## NiS2 (nickel disulfide) [Pnnm]
r²SCAN+rVV10 results
energy of formation: -0.42 eV/atom
expt.: NiS2 (Pa-3): formation enthalpy -131.4 kJ/mol (298 K)

## CaGa2Pt2Sr [P-3m1]
r2SCAN meta-GGA results
density: 8.139 g/cm³
mean distance to the nearest neighbour: 2.755 Å
lattice constant a: 4.351 Å
lattice constant c: 8.180 Å
mean distance from the Ca site to its 12 nearest neighbours: 3.123 Å

## NbS2Se2Sn [P-6m2], at p = 0.5 GPa
r²SCAN+D3(BJ) results
remark: without LO-TO splitting
top optical phonon: 371 cm-1

## F3O3Rb3W [R3], +3% [1-100]/[11-20] shear strain
DFT (PBEsol) results
static permittivity: 8.0

## GaLiPbZn2 [I-4m2]
vdW-DF-C09 results
volume: 21.4 Å³/atom

## Cu2O2S2Sr2Zn [I4/mmm]
DFT (PBEsol) results
energy of formation: -1.52 eV/atom

## Pd5SeZn [P4/mmm]
rSCAN results
density of states within about 0.2 eV of the Fermi level: 0.273 states/eV per atom

## Ba2NiO6Sb [Fm-3m]
DFT (PBEsol) results
density of states within about 0.2 eV of the Fermi level: 0.215 states/eV per atom

## NbPd8Pt2Ta [C2/m], [100] axis strained uniaxially by +3%
DFT (PBEsol) results
lowest optical phonon at the zone centre (negative if imaginary): 61.75 cm⁻¹

## BIn3P3Sb [Amm2]
PET-MAD-S 1.6 (machine-learned potential) results
energy of formation: -0.14 eV/atom

## B27 titanium monosilicide, +1% biaxial strain parallel to (001)
optB86b-vdW results
volume: 15.0 Å³/atom

## AgSe3SrY [Cmcm]
r2SCAN meta-GGA results
remark: without LO-TO splitting
top optical phonon: 191 cm-1

## Ir3Os [Cmmm]
PET-MAD-S 1.6 (machine-learned potential) results
volume: 14.2 Å³/atom

## AlAs4Ga2In [Pmm2], (100) in-plane biaxial strain of +2.4%, no out-of-plane cell relaxation
HSE06 hybrid DFT results
mean distance to the nearest neighbour: 2.522 Å
shortest distance from In to its first shell of neighbours: 2.644 Å
longest distance from In to its first shell of neighbours: 2.655 Å

## rhombohedral barium titanate [R3m], [11-20] axis strained uniaxially by +1.5%
DFT-LDA results
energy relative to the unstrained cell: 1.885 meV/atom
uniaxial stress, positive in tension: 3.311 GPa

## MoP (molybdenum phosphide) [P63/mmc]
PET-OMAD-S (machine-learned potential) results
energy of formation: -0.67 eV/atom